gaseous PtOBr (name: bromooxoplatinum) was studied in B2GP-PLYP-D3(BJ)//ωB97X-D3(BJ) (remark: not checked against measurements; a ground state's spin is unsure), where its vertical ionization energy equals 10.40 eV, its adiabatic ionization energy equals 10.07 eV, its vertical electron affinity equals 3.07 eV and its adiabatic electron affinity equals 3.73 eV.
Within B2GP-PLYP-D3(BJ)//ωB97X-D3(BJ), gaseous InMe2Et (name: ethyldimethylindium) (remark: not checked against measurements) is found to have a vertical ionization energy of 8.55 eV, an adiabatic ionization energy of 7.52 eV, an adiabatic electron affinity of 0.23 eV and an anion vertical detachment energy of 0.95 eV.
Within PBE0-D3(BJ)//ωB97X-D3(BJ), gaseous MoPhF5 (name: pentafluoro(phenyl)molybdenum) (remark: not checked against measurements) is found to have a vertical ionization energy of 9.77 eV, an adiabatic ionization energy (the cation is rearranged) of 8.07 eV, a vertical electron affinity of 3.17 eV, an adiabatic electron affinity of 3.71 eV and an anion vertical detachment energy of 4.24 eV.
gaseous PH2 (name: phosphorus dihydride) was studied in B2GP-PLYP-D3(BJ)//ωB97X-D3(BJ) (remark: not checked against measurements), where its vertical ionization energy equals 9.79 eV, its adiabatic ionization energy equals 9.79 eV, its vertical electron affinity equals 1.09 eV, its adiabatic electron affinity equals 1.11 eV and its anion vertical detachment energy equals 1.10 eV.
Within CCSD(T)//ωB97X-D3(BJ), gaseous Pd(allyl)(OH) (name: (allyl)(hydroxo)palladium) (remark: not checked against measurements) is found to have a vertical ionization energy of 8.69 eV, an adiabatic ionization energy of 8.47 eV, a vertical electron affinity of 0.42 eV, an adiabatic electron affinity of 0.90 eV and an anion vertical detachment energy of 1.21 eV.
Within r2SCAN-D4//ωB97X-D3(BJ), gaseous GaH2I (name: dihydridoiodogallium) (remark: this method's mean absolute error is over its lab check's limit) is found to have a vertical ionization energy of 9.45 eV.
gaseous SbMe2(NCO) (name: (isocyanato)dimethylantimony) was studied in ωB97M-V//ωB97X-D3(BJ) (remark: not checked against measurements), where its vertical ionization energy equals 8.99 eV, its adiabatic ionization energy equals 8.56 eV, its adiabatic electron affinity equals 0.54 eV and its anion vertical detachment energy equals 2.10 eV.
gaseous CH2FCHF (name: 1,2-difluoroethyl radical) was studied in ωB97M-V//ωB97X-D3(BJ) (remark: not checked against measurements), where its vertical ionization energy equals 9.41 eV, its vertical electron affinity equals 0.28 eV, its adiabatic electron affinity (the anion is in loosely held pieces) equals 2.10 eV and its anion vertical detachment energy (the anion is in loosely held pieces) equals 4.16 eV.
gaseous CF3Br (name: bromotrifluoromethane) was studied in ωB97M-V//ωB97X-D3(BJ), where its vertical ionization energy equals 11.71 eV.
gaseous SnCl2Br (name: bromodichlorotin) was studied in r2SCAN-D4//ωB97X-D3(BJ) (remark: not checked against measurements), where its vertical ionization energy equals 9.38 eV, its adiabatic ionization energy equals 8.62 eV, its vertical electron affinity equals 3.18 eV, its adiabatic electron affinity equals 3.94 eV and its anion vertical detachment energy equals 4.29 eV.
gaseous SnCl2I2 (name: dichlorodiiodotin) was studied in ωB97M-V//ωB97X-D3(BJ) (remark: not checked against measurements), where its vertical ionization energy equals 10.04 eV, its adiabatic ionization energy equals 9.67 eV and its adiabatic electron affinity equals 2.71 eV.
gaseous Ge(SMe)4 (name: tetrakis(methanethiolato)germane) was studied in PBE0-D3(BJ)//ωB97X-D3(BJ) (remark: not checked against measurements), where its vertical ionization energy equals 8.38 eV, its adiabatic ionization energy equals 7.98 eV, its adiabatic electron affinity equals 0.63 eV and its anion vertical detachment energy equals 1.98 eV.
Within ωB97M-V//ωB97X-D3(BJ), gaseous WF3Cl2 (name: dichlorotrifluorotungsten) (remark: not checked against measurements) is found to have a vertical ionization energy of 9.42 eV, an adiabatic ionization energy of 8.91 eV, a vertical electron affinity of 2.35 eV, an adiabatic electron affinity of 3.09 eV and an anion vertical detachment energy of 3.60 eV.
Within B2GP-PLYP-D3(BJ)//ωB97X-D3(BJ), gaseous YCl3(AsH3) (name: (arsine)trichloroyttrium) (remark: not checked against measurements) is found to have a vertical ionization energy of 10.87 eV, an adiabatic ionization energy of 9.65 eV, a vertical electron affinity of 0.40 eV, an adiabatic electron affinity of 0.98 eV and an anion vertical detachment energy of 1.39 eV.
gaseous Ti(NCO)4 (name: tetrakis(isocyanato)titanium) was studied in r2SCAN-D4//ωB97X-D3(BJ) (remark: not checked against measurements), where its vertical ionization energy equals 10.13 eV, its adiabatic ionization energy equals 10.25 eV, its vertical electron affinity equals 1.92 eV, its adiabatic electron affinity equals 2.47 eV and its anion vertical detachment energy equals 3.01 eV.
gaseous Ti(NHMe)(OMe)3 (name: trimethoxo(methylamido)titanium) was studied in B2GP-PLYP-D3(BJ)//ωB97X-D3(BJ) (remark: not checked against measurements), where its vertical ionization energy equals 8.38 eV, its adiabatic ionization energy equals 7.37 eV, its adiabatic electron affinity equals 0.12 eV and its anion vertical detachment energy equals 0.82 eV.
Within CCSD(T)//ωB97X-D3(BJ), gaseous Al(iPr)Cl (name: chloro(isopropyl)aluminium) (remark: not checked against measurements) is found to have a vertical ionization energy of 7.49 eV, a vertical electron affinity of 1.26 eV, an adiabatic electron affinity of 1.64 eV and an anion vertical detachment energy of 1.95 eV.
gaseous SnHMe (name: hydrido(methyl)tin) was studied in r2SCAN-D4//ωB97X-D3(BJ) (remark: not checked against measurements), where its vertical ionization energy equals 8.29 eV, its adiabatic ionization energy (the cation is rearranged) equals 7.22 eV, its vertical electron affinity equals 1.01 eV, its adiabatic electron affinity equals 1.09 eV and its anion vertical detachment energy equals 1.09 eV.
Within CCSD(T)//ωB97X-D3(BJ), gaseous AlHBr2 (name: dibromohydridoaluminium) is found to have a vertical ionization energy of 10.97 eV and an adiabatic ionization energy of 10.44 eV.
gaseous Cu(allyl) (name: (allyl)copper) was studied in CCSD(T)//ωB97X-D3(BJ) (remark: not checked against measurements), where its vertical ionization energy equals 7.94 eV, its adiabatic ionization energy equals 7.33 eV, its vertical electron affinity equals 0.57 eV, its adiabatic electron affinity (the anion is rearranged) equals 0.62 eV and its anion vertical detachment energy (the anion is rearranged) equals 0.68 eV.
gaseous Rh(EtCp) (name: (ethylcyclopentadienyl)rhodium) was studied in B2GP-PLYP-D3(BJ)//ωB97X-D3(BJ) (remark: not checked against measurements; spin-contaminated), where its vertical ionization energy equals 6.52 eV.
Within CCSD(T)//ωB97X-D3(BJ), gaseous WO(OMe)2 (name: dimethoxooxotungsten) (remark: not checked against measurements) is found to have a vertical ionization energy of 7.40 eV, an adiabatic ionization energy of 7.27 eV, an adiabatic electron affinity of 0.50 eV and an anion vertical detachment energy of 1.20 eV.
Within r2SCAN-D4//ωB97X-D3(BJ), gaseous ZrCl3(OMe) (name: trichloro(methoxo)zirconium) (remark: not checked against measurements) is found to have a vertical ionization energy of 10.50 eV, an adiabatic ionization energy of 10.25 eV, a vertical electron affinity of 0.24 eV, an adiabatic electron affinity of 0.96 eV and an anion vertical detachment energy of 1.78 eV.
gaseous AlH3(PMe3) (name: trihydrido(trimethylphosphine)aluminium) was studied in ωB97M-V//ωB97X-D3(BJ) (remark: not checked against measurements), where its vertical ionization energy equals 9.66 eV and its adiabatic ionization energy (the cation is in loosely held pieces) equals 7.86 eV.